Calculated properties

## In3PAs2 in P3m1, No. 156
PBEsol results
incompressibility: 59 GPa

## Zr2TaC2N in P3m1, No. 156
TPSS results
remark: doubtful: it includes the strain energy of another functional's geometry
ΔEf: -1.14 eV/atom